DFT results

At the r2SCAN+D3(BJ) level, orthorhombic SeO<sub>2</sub> (Pmc2<sub>1</sub>) (biaxially strained by +2% in the (010) plane) shows a m<sub>e</sub>* of 0.97 m_0. At the DFT-PBEsol level, HP-clinoenstatite MgSiO<sub>3</sub> (biaxially strained by +1% in the (100) plane) shows a m<sub>e</sub>* of 0.40 m_0. At the MS2 level, tetragonal Cs<sub>2</sub>HI (P4/mbm) (biaxially strained by -0.5% in the (001) plane) shows a m<sub>e</sub>* of 0.70 m_0. According to rVV10, monoclinic C<sub>2</sub>H<sub>9</sub>N<sub>4</sub>O<sub>4</sub>P (Cc) (remark: doubtful: the cell isn't fully relaxed) has a m<sub>e</sub>* of 2.99 m_0. According to DFT-r2SCAN, monoclinic ZrPbP<sub>2</sub>O<sub>8</sub> (C2/m) (at the lattice parameters of BaZrP<sub>2</sub>O<sub>8</sub>) (remark: doubtful) has a m<sub>e</sub>* of 1.38 m_0. According to AM05, Zn3SnHg2S6 (P1) has a m<sub>e</sub>* of 0.30 m_0. According to r2SCAN+rVV10, orthorhombic C<sub>4</sub>H<sub>16</sub>Cl<sub>6</sub>N<sub>2</sub>Pt (Immm) (uniaxial strain ∥ [100]: -2.4%) (remark: doubtful) has a m<sub>e</sub>* of 1.49 m_0. According to LAK, SrZrN2 (I-42d) (at 4.5 GPa) has a m<sub>e</sub>* of 0.70 m_0. According to MS-PBEl, hexagonal AlNaO<sub>2</sub> (P6<sub>3</sub>/mmc) has a m<sub>e</sub>* of 0.39 m_0. According to MS0, rhombohedral SnCdCl<sub>6</sub> (R-3) has a m<sub>e</sub>* of 0.53 m_0. According to r2SCAN+D3(BJ), C14H6Mn2O6 (P-1) (at 6 GPa) (remark: doubtful) has a m<sub>e</sub>* of 5.18 m_0. According to DFT-PBEsol, SrCaFeN2 (C2/m) (remark: doubtful) has a m<sub>e</sub>* of 2.92 m_0. According to rVV10, rhombohedral VS<sub>2</sub>H (R3m) (at the lattice parameters of TaS<sub>2</sub>H) has a m<sub>e</sub>* of 1.56 m_0. According to vdW-DF2, Mg2AgF5 (Cmcm) has a m<sub>e</sub>* of 0.57 m_0. At the OFR2 level, Rb2MoOCl5 (I4mm) (+2% biaxial strain in the (110) plane) (remark: doubtful) shows a m<sub>e</sub>* of 2.04 m_0. According to DFT-HSE06, tetragonal PtRbCsCl<sub>4</sub>Br<sub>2</sub> (I-4m2) has a m<sub>e</sub>* of 0.73 m_0. According to DFT-PBEsol, CdZn5STe3Se2 (Pm) (on the lattice of MgZn5STe3Se2) has a m<sub>e</sub>* of 0.09 m_0. At the DFT-r2SCAN level, PbPdSe2O6 (C2/c) (on the lattice of BaPdSe2O6) shows a m<sub>e</sub>* of 1.63 m_0. At the MS1 level, monoclinic InLaRb<sub>2</sub>Te<sub>4</sub> (P2/m) shows a m<sub>e</sub>* of 0.15 m_0. At the r2SCAN+rVV10 level, CAuClSe (Cmcm) shows a m<sub>e</sub>* of 0.82 m_0. At the DFT-r2SCAN level, M'-type TaLuO<sub>4</sub> shows a m<sub>e</sub>* of 1.98 m_0. According to TM, trigonal W<sub>3</sub>MoS<sub>7</sub>Te (P3m1) has a m<sub>e</sub>* of 0.43 m_0. At the DFT-r2SCAN level, monoclinic Al<sub>2</sub>In<sub>3</sub>P<sub>3</sub>As<sub>2</sub> (Cm) shows a m<sub>e</sub>* of 0.11 m_0. According to DFT-r2SCAN, β-TaLi<sub>3</sub>O<sub>4</sub> has a m<sub>e</sub>* of 1.61 m_0.